First-principles data

hydroxylated m-HfO2(001) at a bridging OH coverage of 7.6 nm⁻², C atom (in C9H17N2Zr; bonded to H, 2 C and Zr; one of 5 alike) of the adsorbed product of the step O-H* + ZrCp(NMe2)3 → O-Zr(C5H5)(NMe2)2* + HNMe2, areal coverage of 0.95 per square nanometer by r2SCAN on r2SCAN+rVV10 geometries (remark: the product may have lower forms) → C Bader charge (ground state) -0.08 e, QTAIM charge of C in the presence of the core hole, including the hole's charge -1.28 e, increase in the adsorbate's Bader electron population with the core hole (an overestimate of the charge transfer) 0.19, difference between the highest and lowest initial-state C 1s shifts of like atoms 0.11 eV
hydroxylated anatase TiO2(001) slab with 4.7 terminally bound OH per nm² of surface, C atom (in C2H4O; bonded to 3 H and C) of reacted MeCHO (turned into C2H5O2 (with OH from the slab, on Ti)), areal coverage of 0.78 per square nanometer by r2SCAN on r2SCAN+rVV10 geometries (remark: the real surface's full reconstruction is left out; other products may be lower) → C Bader charge (ground state) 0.01 e, QTAIM charge of C in the presence of the core hole, including the hole's charge -1.11 e, increase in the adsorbate's Bader electron population with the core hole (an overestimate of the charge transfer) 0.23
bare Mo(110) slab, C atom (bonded to 3 H and C) of intact adsorbed Pt(MeCp)Me3, areal coverage of 0.89 per square nanometer by r2SCAN on r2SCAN+rVV10 geometries (remark: partly dissociated, with a bond stretched by over 18%) → C Bader charge (ground state) 0.01 e, QTAIM charge of C in the presence of the core hole, including the hole's charge -1.14 e, increase in the adsorbate's Bader electron population with the core hole (an overestimate of the charge transfer) 0.63
bare amorphous Al2O3, C atom (bonded to H and 2 C; C-C 1.38 to 1.39 Å; one of 2 alike) of intact adsorbed pyridine, coverage 0.90 per nm² by r2SCAN on r2SCAN+rVV10 geometries (remark: one small patch, and a learned potential made the glass; a bond of the surface opens; less sure, as electrons probably drifted into a level that the hole pulls down) → QTAIM charge of C in the presence of the core hole, including the hole's charge -1.23 e, increase in the adsorbate's Bader electron population with the core hole (an overestimate of the charge transfer) 0.10
bare 4H-polytype SiC(11-20), C atom (bonded to 3 H and C) of intact adsorbed EtSH, areal coverage of 0.93 per square nanometer by r2SCAN on r2SCAN+rVV10 geometries (remark: at best metastable, as a reacted form is lower) → C Bader charge (ground state) 0.01 e, QTAIM charge of C in the presence of the core hole, including the hole's charge -1.08 e, increase in the adsorbate's Bader electron population with the core hole (an overestimate of the charge transfer) 0.17
Si0.5Ge0.5(100)-(2×1):Cl with one Cl per dimer atom, C atom (in C5H5; bonded to 2 H and 2 C) of reacted MgCp2 (turned into C10H10ClMg (with Cl from the slab, on Cl and Si)), areal coverage of 0.82 per square nanometer by r2SCAN on r2SCAN+rVV10 geometries (remark: one random arrangement of the alloy; other products may be lower) → C Bader charge (ground state) -0.04 e, QTAIM charge of C in the presence of the core hole, including the hole's charge -1.14 e, increase in the adsorbate's Bader electron population with the core hole (an overestimate of the charge transfer) 0.21
clean (0001) surface of β-Si3N4, C atom (in C10H29N5Ta; bonded to 3 H and N; C-N 1.46 Å; one of 7 alike) of reacted Ta(NMe2)5 (split into C8H23N4Ta (on N and Si), H (on N) and C2H6N (on Si)), areal coverage of 0.67 per square nanometer by r2SCAN on r2SCAN+rVV10 geometries (remark: the surface is metastable, as it has a lower form; other products may be lower) → C Bader charge (ground state) 0.42 e, QTAIM charge of C in the presence of the core hole, including the hole's charge -0.77 e, increase in the adsorbate's Bader electron population with the core hole (an overestimate of the charge transfer) 0.19, difference between the highest and lowest initial-state C 1s shifts of like atoms 0.68 eV
bare Pd(111) slab, C atom (bonded to H, O and 2 C) of intact adsorbed iPrOH, areal coverage of 0.95 per square nanometer by r2SCAN on r2SCAN+rVV10 geometries → C Bader charge (ground state) 0.47 e, QTAIM charge of C in the presence of the core hole, including the hole's charge -0.61 e, increase in the adsorbate's Bader electron population with the core hole (an overestimate of the charge transfer) 0.35
bare Pt(111) slab, C atom (in CH3; bonded to 3 H, and to Pt of the surface; one of 3 alike) of the adsorbed product of the step AlMe2* → AlMe* + Me* (earlier: AlMe3 monomer dissociates at its bond to Me), areal coverage of 0.94 per square nanometer by r2SCAN on r2SCAN+rVV10 geometries (remark: one Me had left the Al atom beforehand, which the equation doesn't show; the program warned about the relaxation's electronic state; the product may have lower forms) → C Bader charge (ground state) -0.14 e, QTAIM charge of C in the presence of the core hole, including the hole's charge -1.06 e, increase in the adsorbate's Bader electron population with the core hole (an overestimate of the charge transfer) 0.78, difference between the highest and lowest initial-state C 1s shifts of like atoms 0.16 eV
α-cristobalite SiO2(101) surface with 4.9 single silanol groups per nm², C atom (in C2H7NOSb; bonded to 3 H and N; C-N 1.46 Å) of the adsorbed product of the step O-Sb(NMe2)2* + H2O → O-Sb(NMe2)(OH)* + HNMe2 (earlier: Sb(NMe2)3 binds at O-H and loses NMe2 as HNMe2), areal coverage of 0.61 per square nanometer by r2SCAN on r2SCAN+rVV10 geometries (remark: the product may have lower forms; less sure, as electrons probably drifted into a level that the hole pulls down) → QTAIM charge of C in the presence of the core hole, including the hole's charge -0.77 e, increase in the adsorbate's Bader electron population with the core hole (an overestimate of the charge transfer) 0.10
bare, unpassivated (001) surface of the C54 polymorph of TiSi2, C atom (bonded to 3 H and C; one of 6 alike) of intact adsorbed SiH2(NHtBu)2, areal coverage of 0.64 per square nanometer by r2SCAN on r2SCAN+rVV10 geometries (remark: the thin slab distorts; the surface is metastable, as it has a lower form; at best metastable, as a reacted form is lower; the hole is probably overscreened in this small cell) → QTAIM charge of C in the presence of the core hole, including the hole's charge -1.10 e, increase in the adsorbate's Bader electron population with the core hole (an overestimate of the charge transfer) 0.45
half-monolayer (2×1) phase of O in triply coordinated sites on W(110), C atom (in CH3O; bonded to 3 H and O) of the adsorbed product of the step MeOH → OMe* + H* (MeOH dissociates at a bond to H), areal coverage of 0.88 per square nanometer by r2SCAN on r2SCAN+rVV10 geometries (remark: the product may have lower forms) → C Bader charge (ground state) 0.41 e, QTAIM charge of C in the presence of the core hole, including the hole's charge -0.66 e, increase in the adsorbate's Bader electron population with the core hole (an overestimate of the charge transfer) 0.43
bare Cu(111) slab, C atom (bonded to 3 H and Si; one of 3 alike) of intact adsorbed SiMe3(OH), areal coverage of 1.14 per square nanometer by r2SCAN on r2SCAN+rVV10 geometries → C Bader charge (ground state) -0.73 e, difference between the highest and lowest initial-state C 1s shifts of like atoms 0.20 eV
hydroxylated bixbyite Y2O3(111), with 3.1 bridging OH per nm², C atom (in C2F3O2; bonded to 3 F and C) of the adsorbed product of the step OH* + CF3COOH → O2CCF3* + H2O, coverage 0.52 per nm² by r2SCAN on r2SCAN+rVV10 geometries (remark: the product may have lower forms) → C Bader charge (ground state) 1.79 e
bare Co(0001) slab, C atom (bonded to 2 H, N and C) of intact adsorbed BuNH2, areal coverage of 1.19 per square nanometer by r2SCAN on r2SCAN+rVV10 geometries → C Bader charge (ground state) 0.32 e
Ru(0001) with a quarter monolayer of atomic oxygen adsorbed at hcp hollows in a (2×2) arrangement, C atom (bonded to H, 2 C and Mo, and to Ru of the surface) of intact adsorbed Mo(C6H6)2, areal coverage of 0.99 per square nanometer by r2SCAN on r2SCAN+rVV10 geometries (remark: partly dissociated, with a bond stretched by over 18%; at best metastable, as a reacted form is lower; a bond of the surface opens) → C Bader charge (ground state) -0.25 e, QTAIM charge of C in the presence of the core hole, including the hole's charge -1.24 e, increase in the adsorbate's Bader electron population with the core hole (an overestimate of the charge transfer) 0.83
unpassivated diamond (100) 2×1 with symmetric dimers, C atom (bonded to H and 2 C, and to C of the surface; one of 3 alike) of intact adsorbed pyridine, areal coverage of 0.99 per square nanometer by r2SCAN on r2SCAN+rVV10 geometries → C Bader charge (ground state) -0.04 e, QTAIM charge of C in the presence of the core hole, including the hole's charge -1.05 e, increase in the adsorbate's Bader electron population with the core hole (an overestimate of the charge transfer) 0.71, difference between the highest and lowest initial-state C 1s shifts of like atoms 0.15 eV
WN (No. 221), C bound to the W vacancy, C in 5-fold W coordination by r2SCAN → C Bader charge -1.37 e, carbon atomic volume V from Bader partitioning 10.1 Å³
bare, unpassivated (100) TiN, C atom (in C6H18N3Sn; bonded to 3 H and N; one of 6 alike) of the adsorbed product of the step Sn(NMe2)4 → Sn(NMe2)3* + NMe2*, areal coverage of 0.86 per square nanometer by r2SCAN on r2SCAN+rVV10 geometries (remark: the product may have lower forms) → C Bader charge (ground state) 0.32 e, difference between the highest and lowest initial-state C 1s shifts of like atoms 0.65 eV
bare Si(111), with adatoms and rest atoms (2×2), C atom (bonded to H and 2 C; C-C 1.34 to 1.48 Å; one of 2 alike) of intact adsorbed aniline, coverage 0.65 per nm² by r2SCAN on r2SCAN+rVV10 geometries (remark: the real surface's full reconstruction is left out; less sure, as electrons probably drifted into a level that the hole pulls down) → QTAIM charge of C in the presence of the core hole, including the hole's charge -1.23 e, increase in the adsorbate's Bader electron population with the core hole (an overestimate of the charge transfer) 0.40
bare, unpassivated (10-10) AlN, C atom (bonded to 2 F and C) of intact adsorbed hexafluorobutadiene, areal coverage of 1.08 per square nanometer by r2SCAN on r2SCAN+rVV10 geometries (remark: at best metastable, as a reacted form is lower) → C Bader charge (ground state) 1.37 e
bare wurtzite ZnO(10-10), C atom (in C4H13N2Si; bonded to 3 H and N; one of 4 alike) of the adsorbed product of the step SiH(NMe2)3 → SiH(NMe2)2* + NMe2*, coverage 0.75 per nm² by r2SCAN on r2SCAN+rVV10 geometries (remark: the product may have lower forms) → C Bader charge (ground state) 0.35 e, QTAIM charge of C in the presence of the core hole, including the hole's charge -0.78 e, increase in the adsorbate's Bader electron population with the core hole (an overestimate of the charge transfer) 0.14, difference between the highest and lowest initial-state C 1s shifts of like atoms 0.49 eV
added carbon atom in amorphous Ta4N, in one cell, at the highest saddle of the easiest endless path, with nearby atoms Ta 2.01, Ta 2.02, Ta 2.11, Ta 2.20 Å away by r2SCAN (remark: a learned potential made the glass) → q_Bader(C) -1.70 e, partial atomic volume Ω_C (rough estimate) 8.4 Å³, maximum atomic displacement in the host (occurring for Ta) 0.50 Å
clean hexagonal La2O3(0001), C atom (bonded to 3 H and C; one of 2 alike) of intact adsorbed iPrOH, areal coverage of 0.83 per square nanometer by r2SCAN on r2SCAN+rVV10 geometries (remark: a little less sure, as it converged slowly) → QTAIM charge of C in the presence of the core hole, including the hole's charge -1.09 e, increase in the adsorbate's Bader electron population with the core hole (an overestimate of the charge transfer) 0.09
hydroxylated rutile SnO2(110), with 4.7 terminal OH and 4.7 bridging OH per nm², C atom (in C2H6Al; bonded to 3 H and Al; one of 2 alike) of the adsorbed product of the step O-H* + AlMe3 → O-AlMe2* + CH4, coverage 0.78 per nm² by r2SCAN on r2SCAN+rVV10 geometries (remark: the product may have lower forms) → C Bader charge (ground state) -0.74 e, QTAIM charge of C in the presence of the core hole, including the hole's charge -1.38 e, increase in the adsorbate's Bader electron population with the core hole (an overestimate of the charge transfer) 0.11, difference between the highest and lowest initial-state C 1s shifts of like atoms 0.14 eV
added carbon atom in amorphous W2C, in one cell, at the highest saddle of the easiest endless path, with nearby atoms C 1.90, C 1.91, W 2.04, W 2.07, W 2.16, W 2.21, W 2.48 Å away by r2SCAN (remark: a learned potential made the glass) → q_Bader(C) -1.07 e, partial atomic volume Ω_C (rough estimate) 5.5 Å³, maximum atomic displacement in the host (occurring for W) 0.27 Å
bare In0.5Ga0.5As(110), C atom (bonded to H and 2 C) of intact adsorbed acetylacetone (enol), coverage 0.69 per nm² by r2SCAN on r2SCAN+rVV10 geometries (remark: the alloy is an ordered stand-in) → C Bader charge (ground state) 0.09 e
amorphous Si2N2O with 1.7 NH2, 3.4 OH and 3.4 NH per nm², C atom (bonded to 3 H and C) of intact adsorbed MeCHO, coverage 0.85 per nm² by r2SCAN on r2SCAN+rVV10 geometries (remark: one small patch, and a learned potential made the glass; the surface is metastable, as it has a lower form; at best metastable, as a reacted form is lower) → C Bader charge (ground state) 0.00 e, QTAIM charge of C in the presence of the core hole, including the hole's charge -1.11 e, increase in the adsorbate's Bader electron population with the core hole (an overestimate of the charge transfer) 0.21